compound; symmetry; method; total magnetic moment per atom [Bohr magnetons per atom]
CdCO2I2; P-1, #2; r²SCAN+rVV10; 0.00
alpha-MoO3; Pnma; r²SCAN+rVV10; 0.00